When ScCd2 (#191) is calculated with PET-OMAD-S (machine-learned potential), the arithmetic mean of the Voigt and Reuss shear moduli is 35.20 GPa, the E_Hill is 90.27 GPa, the elastic stiffness c11 is 146.2 GPa, the elastic stiffness c12 is 55.45 GPa, the elastic stiffness c13 is 34.85 GPa and the elastic stiffness c33 is 97.39 GPa.
When RbGaC2O6 (#148) is calculated with hybrid DFT (HSE06) (remark: without LO-TO splitting), the ω_max(Γ) is 1461 cm^-1.
When Ir2Rh2Cu (#8) is calculated with DFT (r2SCAN), the near-Fermi-level density of states (DOS, window half-width ≈ 0.2 eV) is 0.939 states/eV per atom.
We ran optB88-vdW on Cu5Si (#189) (-3% uniaxial strain along [11-20]) and found that its near-Fermi-level density of states (DOS, window half-width ≈ 0.2 eV) is 0.294 states/eV per atom, its E(ε) − E(0) is 2.593 meV per atom and its uniaxial normal stress (compression negative) is -2.134 GPa.
When CsNO3 (Pmmn) is calculated with DFT (r2SCAN), the static dielectric constant κ is 5.6. Measurements on CsNO3 (P31) find a static permittivity of 8.3 (along c, 298 K, at 0.5 MHz).
We ran mBEEF on NbWRu6Si4 (#139) and found that its volume is 13.0 Å^3/atom.
When ScAl2N3 (I-4m2) is calculated with SevenNet-0 (machine-learned potential), the incompressibility is 186 GPa.
We ran hybrid DFT (HSE06) on Ni3AuSn2 (#164) and found that its incompressibility is 153 GPa.
When Ca2AgY (#99) (on the lattice of Ca2MgY) is calculated with DFT (r2SCAN), the 300 K lattice-scattering resistivity in the basal plane is 49.78 μΩ·cm, the phonon-limited resistivity along the c axis at 300 K is 32.38 μΩ·cm and the conduction-electron mean free path at 300 K is 5.219 nm.
We ran hybrid DFT (HSE06) on MgMnC2O6 (#148) (-1% biaxial strain in the (10-10) plane) (remark: without LO-TO splitting) and found that its ω_max(Γ) is 1492 cm^-1.
When CaMn2O8 (#164) is calculated with PET-OMat-S+D3(BJ) (machine-learned potential), the volume is 14.9 Å^3/atom.
When LiCuGa2Se4 (I-4) is calculated with HISS, the computed E_g^dir is 2.569 eV.
When MgLu2HfO6 (#148) is calculated with hybrid DFT (HSE06) (remark: doubtful: two programs disagree under PBEsol), the computed E_g^dir is 6.021 eV.
We ran DFT (r2SCAN) on Mg2AsN3 (Cmc21) and found that its static dielectric constant κ is 8.6.
When Rb3KTe2 (#115) is calculated with HSEsol, the computed band gap is 2.57 eV.
When Mg4ZnS3Se2 (#160) (+1% biaxial strain in the (0001) plane) is calculated with DFT (PBEsol), the static dielectric constant κ is 7.6.